DFT results

Task: estimate the HSE06 result for W$_3$Si$_4$ (space group I4/mmm).
Answer: mean density of states in a window of roughly ±0.2 eV centred on E$_F$ 0.145 states/eV per atom

Task: estimate the r²SCAN+rVV10 result for a sheet of Ta2ReS5Se (space group Cm) (1 layer).
Answer: mean density of states in a window of roughly ±0.2 eV centred on E$_F$ 0.405 states/eV per atom

Q: What does r2SCAN give for the (110) surface of Y$_5$Bi$_4$Se (space group I4/m) (6.9 Å film)?
A: The mean density of states in a window of roughly ±0.2 eV centred on E$_F$ is 0.425 states/eV per atom.

Task: estimate the LDA result for the (010) surface of Co$_6$GaAl$_5$ (space group Cmmm) (6.0 Å film).
Answer: mean density of states in a window of roughly ±0.2 eV centred on E$_F$ 0.938 states/eV per atom

Task: estimate the HSE06 result for the (100) surface of CrPd$_8$ (space group I4/mmm) (16.4 Å film) (remark: not the ground state).
Answer: mean density of states in a window of roughly ±0.2 eV centred on E$_F$ 0.543 states/eV per atom, near-E$_F$ spin polarization 56.30 % and maximum site-projected spin moment 3.576 Bohr magnetons

Q: What does HSE06 give for Ti$_2$W$_2$C$_3$ (space group C2/m)?
A: The mean density of states in a window of roughly ±0.2 eV centred on E$_F$ is 0.271 states/eV per atom.

Task: estimate the r²SCAN+SOC result for the (11$\bar{2}$0) surface of Rh$_3$Cu (space group P$\bar{6}$m2) (8.0 Å film).
Answer: mean density of states in a window of roughly ±0.2 eV centred on E$_F$ 1.341 states/eV per atom

Q: What does r2SCAN give for the (110) surface of TaRu5Si4 (space group P4/mmm) (6.2 Å film)?
A: The mean density of states in a window of roughly ±0.2 eV centred on E$_F$ is 0.418 states/eV per atom.

Task: estimate the v2-sregTM result for the (110) surface of CdHg2Te3 (space group F222) (9.0 Å film).
Answer: mean density of states in a window of roughly ±0.2 eV centred on E$_F$ 0.209 states/eV per atom

Q: What does HSE06 give for the (11$\bar{2}$0) surface of ScHf$_3$C$_2$S$_2$ (space group P3m1) (5.0 Å film)?
A: The mean density of states in a window of roughly ±0.2 eV centred on E$_F$ is 0.498 states/eV per atom.

Task: estimate the r2SCAN result for a (100)-oriented film of W$_3$Al$_8$ (about 13 Å thick ({320} on the underlying tetragonal axes), with Cu for the outermost Al).
Answer: mean density of states in a window of roughly ±0.2 eV centred on E$_F$ 0.232 states/eV per atom

Task: estimate the PBEsol result for the (110) surface of HfPdAgAl (space group F-43m) (6.8 Å film) (remark: doubtful).
Answer: mean density of states in a window of roughly ±0.2 eV centred on E$_F$ 0.717 states/eV per atom

Task: estimate the mBEEF result for the (10$\bar{1}$0) surface of Co$_3$Ni$_3$Cu (space group P6$_3$/m) (11.3 Å film).
Answer: mean density of states in a window of roughly ±0.2 eV centred on E$_F$ 0.776 states/eV per atom, near-E$_F$ spin polarization -65.58 % and maximum site-projected spin moment 2.050 Bohr magnetons

Task: estimate the HSE06 result for the (110) surface of MoNiP (space group Pnma) (9.2 Å film).
Answer: mean density of states in a window of roughly ±0.2 eV centred on E$_F$ 0.422 states/eV per atom

Task: estimate the mBEEF result for the (101) surface of Sr$_2$Cu (space group I4/mcm) (12.9 Å film).
Answer: mean density of states in a window of roughly ±0.2 eV centred on E$_F$ 0.750 states/eV per atom

Q: What does PBEsol give for the (10$\bar{1}$0) surface of Zr$_3$Co$_2$Cu$_3$ (space group P$\bar{6}$2m) (17.0 Å film)?
A: The mean density of states in a window of roughly ±0.2 eV centred on E$_F$ is 0.909 states/eV per atom.

Task: estimate the PBEsol result for the (001) surface of thallium nickelate (space group Pnma) (10.4 Å film).
Answer: mean density of states in a window of roughly ±0.2 eV centred on E$_F$ 0.322 states/eV per atom, near-E$_F$ spin polarization -17.38 % and maximum site-projected spin moment 0.526 Bohr magnetons

Task: estimate the HSE12s result for the (100) surface of Ti$_3$CN$_2$ (space group P4/nmm) (4.5 Å film).
Answer: mean density of states in a window of roughly ±0.2 eV centred on E$_F$ 0.309 states/eV per atom

Task: estimate the r2SCAN result for the (100) surface of Pt$_2$ZnGa$_2$ (space group P4/mbm) (6.9 Å film).
Answer: mean density of states in a window of roughly ±0.2 eV centred on E$_F$ 0.283 states/eV per atom

Task: estimate the HSE06 result for MgNiSn$_2$ (space group Cmmm).
Answer: mean density of states in a window of roughly ±0.2 eV centred on E$_F$ 0.282 states/eV per atom and average electron speed at the Fermi level 8.391 10⁵ m/s

Task: estimate the r2SCAN result for the (010) surface of VMo2 (space group Cmcm) (6.5 Å film) (remark: doubtful: the k-mesh, or the interpolation on it, may be too coarse).
Answer: mean density of states in a window of roughly ±0.2 eV centred on E$_F$ 1.073 states/eV per atom

Task: estimate the PBEsol result for the (010) surface of HfCoSi$_3$ (space group Cmmm) (10.2 Å film).
Answer: mean density of states in a window of roughly ±0.2 eV centred on E$_F$ 0.759 states/eV per atom

Q: What does PBEsol give for the (010) surface of Ag3Zn3Ga2 (space group C2/m) (8.5 Å film) (remark: doubtful)?
A: The mean density of states in a window of roughly ±0.2 eV centred on E$_F$ is 0.267 states/eV per atom.

Task: estimate the r²SCAN+SOC result for the (11$\bar{2}$0) surface of Sc$_3$HfPd$_4$ (space group R$\bar{3}$m) (11.6 Å film).
Answer: mean density of states in a window of roughly ±0.2 eV centred on E$_F$ 0.688 states/eV per atom